At the rev-vdW-DF2 level, the band of the symmetric C-H stretch of CH2 bonded to C and N (mixed with the symmetric C-H stretch of CH3 bonded to C; one mode per cell) at the reacting site after the step O-H* + SiMe3(NEt2) → O-SiMe2(NEt2)* + CH4 on SiO2(101) (α-cristobalite, 4.9 single silanols/nm²) (slab model with a cell area of 1.6 nm²) (remark: the product may have lower forms) shows a mean length of the stretching bonds of 1.104 Å.
According to r2SCAN+rVV10, the band of the O-H stretch of hydrogen-bonded OH bonded to Al, Ga and In (one mode per cell) at the reacting site after the step O-H* + O-AlMe2* → (O)2AlMe* + CH4 (earlier: AlMe3 monomer binds at O-H and loses Me as CH4) on amorphous InGaZnO4 slab bearing 6.9 OH per square nanometer of surface (slab model with a cell area of 1.2 nm²) (remark: one small patch, and a learned potential made the glass; the product may have lower forms) has a mean length of the stretching bonds of 0.994 Å and a hydrogen-bond length from H to O of 1.70 Å.
At the r2SCAN+rVV10 level, the band of the Ta-Cl stretch of Cl bonded to Ta (one mode per cell) at the reacting site after the step TaCl5 → TaCl4* + Cl* on clean Ru(0001) (slab model with a cell area of 1.0 nm²) (remark: the product may have lower forms) shows a mean length of the stretching bonds of 2.299 Å and a Cartesian force constant between the bond's two atoms (along the bond) of 12.8 eV/Å².
According to rev-vdW-DF2, the band of the C-H stretch of CH2 bonded to C and N (the higher in wavenumber of 2 such; one mode per cell) at the reacting site before the step N-Hf(NH2)(NEtMe)2* + NH3 → N-Hf(NH2)2(NEtMe)* + HNEtMe (earlier: Hf(NEtMe)4 binds at N-H and loses NEtMe as HNEtMe, then NH3 replaces the grafted group's NEtMe with NH2, releasing HNEtMe) on β-Si3N4(0001) with 6.0 NH2 and 6.0 NH per nm² (1.5 nm² cell) has a mean length of the stretching bonds of 1.105 Å.